Computed values

When an H on metal at an O vacancy holding one H (charge -1; with two electrons trapped on metals) in low-density amorphous InGaZnO$_{4}$ (5.53 g/cm³) is calculated with HSE06 on r2SCAN geometries (remark: such values missed their lab check, which had only other elements; a learned potential made the glass; some sites may ionize in a larger cell; some sites aren't minima in HSE06; some sites include a lasting rearrangement of the glass; most sites are probably less stable than at charge +1), the size of the quadrupole coupling C_Q of ²H (mean over the 5 sites where it's bonded to 1 In and 1 Ga) is 0.070 MHz.